An O atom (bonded to 2 In and 1 Zn at 1.98 to 2.12 Å) in a-InGaZnO4 (low density, 4.75 g/cc) (sample 3, generated by quenching, no defect introduced) was studied in LAK on r2SCAN geometries (remark: such values missed their lab check; a learned potential made the glass), where its C_Q(¹⁷O) equals -2.88 MHz.